When the cubic GaN(110)/monoclinic Ga2O3(100) heterojunction is calculated with r²SCAN+rVV10 with HSE06 band edges, the valence offset (film less substrate) is 2.22 eV and the conduction offset (film less substrate) is 1.06 eV. Measurements on the interface of GaN with Ga2O3 find a valence band offset of 1.4 eV (GaN's edge is the higher, polycrystalline Ga2O3, by oxidation, XPS Kraut method) and a conduction band offset of 0.1 eV (Ga2O3's edge is the higher, polycrystalline Ga2O3, by oxidation, XPS Kraut method).
When the Bi2O2Se(103)/SiSe2(110) heterojunction is calculated with r²SCAN+rVV10 with HSE06 band edges, the valence offset (film less substrate) is 0.78 eV.
When the HfS2(0001)/Ba3P2O8(0001) heterojunction is calculated with r²SCAN+rVV10 with HSE06 band edges, the valence offset (film less substrate) is -0.71 eV and the conduction offset (film less substrate) is -5.92 eV.
When C2/c SrAl4O7(001) on F-43m LuNiSb(110) is calculated with r²SCAN+rVV10 with HSE06 band edges, the valence offset (film less substrate) is -4.07 eV and the conduction offset (film less substrate) is 1.18 eV.
When the Al2TiO5(010)/GaAs(110) heterojunction is calculated with r²SCAN+rVV10 with HSE06 band edges, the valence offset (film less substrate) is -3.70 eV and the conduction offset (film less substrate) is -0.28 eV.
When Cmcm DyCl3(001) on P63mc GaN(10-10) is calculated with r²SCAN+rVV10 with HSE06 band edges (remark: 4f levels left out), the valence offset (film less substrate) is -0.35 eV and the conduction offset (film less substrate) is 1.23 eV.
We ran r²SCAN+rVV10 with HSE06 band edges on the NaI(110)/rhombohedral LaAlO3(10-14) heterojunction and found that its valence offset (film less substrate) is 1.03 eV and its conduction offset (film less substrate) is 0.25 eV.
When the InGaO3(11-20)/ZnIn2Se4(100) heterojunction is calculated with r²SCAN+rVV10 with HSE06 band edges, the valence offset (film less substrate) is -0.23 eV and the conduction offset (film less substrate) is 1.26 eV.
We ran r²SCAN+rVV10 with HSE06 band edges on the PbS(110)/Y2O3(110) heterojunction and found that its valence offset (film less substrate) is 2.30 eV.
When the CdTe(110)/GeF2(011) heterojunction is calculated with r²SCAN+rVV10 with HSE06 band edges, the valence offset (film less substrate) is 2.16 eV and the conduction offset (film less substrate) is -1.69 eV.
When the GaAs(110)/AlInP2(100) [zincblende (110)] heterojunction, fit 3 is calculated with r²SCAN+rVV10 (remark: this method missed its lab check), the valence offset (film less substrate) is 0.57 eV and the conduction offset (film less substrate) is -0.31 eV. When the interface of GaAs with In0.5Al0.5P is measured, the valence band offset is 0.62 eV (GaAs's edge is the higher) and the conduction band offset is 0.31 eV (In0.5Al0.5P's edge is the higher).
We ran r²SCAN+rVV10 with HSE06 band edges on Amm2 BaTiO3(100) on I-42m Cu2ZnGeSe4(001) and found that its valence offset (film less substrate) is -2.10 eV and its conduction offset (film less substrate) is 0.62 eV.
When P-4m2 AlGaAs2(100) [zincblende (110)] on F-43m BeTe(110) is calculated with r²SCAN+rVV10 with HSE06 band edges (remark: not checked against measurements), the valence offset (film less substrate) is 0.11 eV and the conduction offset (film less substrate) is -0.53 eV.
When the BeO(10-10)/RhF3(11-20) heterojunction is calculated with r²SCAN+rVV10 with HSE06 band edges, the valence offset (film less substrate) is -0.83 eV and the conduction offset (film less substrate) is 5.56 eV.
When the GeSe(001)/YF3(010) heterojunction is calculated with r²SCAN+rVV10 with HSE06 band edges, the valence offset (film less substrate) is 5.55 eV and the conduction offset (film less substrate) is -3.44 eV.
When the CsPbF3(100)/Ca4Sb2O(001) heterojunction is calculated with r²SCAN+rVV10 with HSE06 band edges, the valence offset (film less substrate) is -2.68 eV.
We ran r²SCAN+rVV10 with HSE06 band edges on the AlAs(110)/HgCdTe2(100) [zincblende (110)] heterojunction and found that its valence offset (film less substrate) is -0.35 eV and its conduction offset (film less substrate) is 1.20 eV.
We ran r²SCAN+rVV10 with HSE06 band edges on the Cu2MgSiS4(010)/Cu2HgSiS4(010) heterojunction and found that its valence offset (film less substrate) is -0.09 eV and its conduction offset (film less substrate) is 1.37 eV.
We ran r²SCAN+rVV10 with HSE06 band edges on F-43m ZnSe(110) on Pnma ScAlO3(100) and found that its valence offset (film less substrate) is 2.57 eV and its conduction offset (film less substrate) is -1.63 eV.
We ran r²SCAN+rVV10 with HSE06 band edges on the BeSe(110)/BeSiN2(010) heterojunction and found that its valence offset (film less substrate) is 1.72 eV and its conduction offset (film less substrate) is -1.45 eV.
We ran r²SCAN+rVV10 with HSE06 band edges on P42/mnm GeO2(100) on I4/mmm Sr2ZnN2(001) and found that its valence offset (film less substrate) is -3.96 eV and its conduction offset (film less substrate) is -1.84 eV.
When the CuInO2(11-20)/GeSe(100) heterojunction is calculated with r²SCAN+rVV10 with HSE06 band edges, the valence offset (film less substrate) is -0.74 eV and the conduction offset (film less substrate) is -0.38 eV.
We ran r²SCAN+rVV10 with HSE06 band edges on the In4Sn3O12(001)/BaMg2Sb2(0001) heterojunction and found that its valence offset (film less substrate) is -2.58 eV and its conduction offset (film less substrate) is -0.96 eV.
When the InGaAs2(001) [zincblende (100)]/GaAs(100) heterojunction, fit 2 is calculated with HSE06 hybrid DFT (remark: not checked against measurements), the valence offset (film less substrate) is 0.08 eV and the conduction offset (film less substrate) is -0.67 eV.